Calculated properties

* LaOsPtSi2 (lanthanum osmium platinum silicide) (space group I-4m2, no. 119): phonons alone in r2SCAN, at 300 K r2SCAN electron mean free path at room temperature 12.1 nm
* LaRh intermetallic (space group P63/mmc, no. 194): r2SCAN average volume per atom 24.9 A^3/atom
* barite-type barium fluoroberyllate: r2SCAN electronic dielectric constant 2.21, minimum optical phonon frequency at q = 0 20 cm-1, highest optical phonon frequency for q → 0 including the nonanalytic term 950 cm-1
* Nb2MoOs intermetallic (space group Fm-3m, no. 225): PBEsol λ⟨ω²⟩ 164 meV², Allen–Dynes logarithmic average frequency 22.5 meV
* gamma-cesium tin tribromide: r2SCAN+rVV10 m*_DOS,e 0.64 m_0, m*_e along the lightest axis 0.16 m_0, heaviest principal electron mass 0.53 m_0, CB to CB+1 separation ΔE at the CBM k-point 0.01 eV, hole DOS mass 0.10 m_0, hole effective mass in the lightest direction 0.10 m_0
* HgTlSb (mercury thallium antimonide) (space group P63/mmc, no. 194): r2SCAN+rVV10 average volume per atom 30.4 A^3/atom
* antimony sulfochloride (space group C2/m, no. 12): an independent-particle absorption spectrum (r2SCAN+D4, shifted to HSE06's gap) (remark: by direct transitions alone, 0.50 eV above the indirect gap) photon energy at which the absorption coefficient reaches 1 μm⁻¹ 2.55 eV
* niobia (space group C2, no. 5): r2SCAN electronic dielectric constant 4.78, lowest optical phonon frequency 33 cm-1, highest optical phonon frequency for q → 0 including the nonanalytic term 1025 cm-1, largest principal Born effective charge of Nb 9.39 e, largest principal refractive index 2.24
* Sr2IrH5 (strontium iridium hydride) (space group I4mm, no. 107): HSE06 calculated E_g (direct) 1.26 eV
* AlO(CNO) (space group Pmmn): r2SCAN+D4 minimum optical phonon frequency at q = 0 -72 cm-1, highest optical phonon frequency for q → 0 including the nonanalytic term 2278 cm-1
* lanthanum platinum borocarbide (space group I4/mmm, no. 139): r2SCAN heat of formation -0.72 eV per atom
* ZrCuSiAs-type LaMnAsO (space group P4/nmm, no. 129): r2SCAN maximum on-site magnetic moment 3.91 Bohr magnetons, magnetic polarization J 0.00 T, E(lowest non-FM order) − E(FM) -475 meV per magnetic atom; vs expt.: ordered moment = 3.34 μB (ZrCuSiAs type, for Mn, G-type antiferromagnetic, approximate value)